Simulation summary

When an O vacancy with added NH near the interface of amorphous HfO2 on amorphous In2O3 (in the amorphous HfO2, 0.0 Å away from interface 1) is calculated with r²SCAN (remark: one site in one model; the glass itself may hold the carrier; the passivant doesn't stay bonded at the defect; the defect moves or rebonds away from this site; includes a wider rearrangement of the stack; the same calculation in HSE06 missed its lab check), the defect level (+3/0) above EV of a-In2O3 is 0.87 eV.